RPA@r2SCAN gives KLiTa2O6 in Fm-3m (remark: doubtful: the cell and its end members may not have kept one structure) an enthalpy of mixing ΔH_mix from the Pm-3m end members KTaO3 and LiTaO3 of -1.566 meV atom⁻¹.